{"formula": "bare Mo(110)", "case": "surface Mo atom (bonded to H and 10 Mo; level with the adsorbate-free surface's top heavy atom; one of 3 alike) beside reacted HCl (split into Cl (on Mo) and H (on Mo)), coverage 0.89 per nm²", "xc": "r2SCAN+rVV10", "remark": "other products may be lower", "bond length Mo-H [Å]": 2.04, "shortest bond length Mo-Mo [Å]": 2.64, "longest bond length Mo-Mo [Å]": 3.15}